MgPbZn2Te4 in Amm2 was studied in ωB97X, where its calculated VBM–CBM gap equals 4.6 eV.